SnSi2 (I-4m2, No. 119), biaxially strained by -0.8% in the (110) plane by r2SCAN => energy relative to the unstrained cell 1.320 meV/atom, mean in-plane stress, positive in tension -1.079 GPa